Calculated properties

We ran HSE06-D3(BJ)//r2SCAN+rVV10 on the etch step (*O)3SiF + HF(g) + H2O(g) → (*O)2SiF2 + *OH + H2O(g) (HF breaking the Si-O back bond, with H2O as the proton's relay; biaxially strained by +2%) on hydroxylated α-cristobalite SiO2(101) (4.9 OH/nm², single silanols) (simulation cell of 1.70 nm²) (remark: not checked against measurements) and found that its coadsorption energy E_coads of both reactant molecules (negative = bound) is -1.28 eV, its energy of the separated products relative to the separated reactants is 0.02 eV, its ΔE_r for the most favorable site identified (isolated reactants → isolated products) is -0.28 eV and its energy of the adsorbed products relative to the separated reactants is -0.55 eV.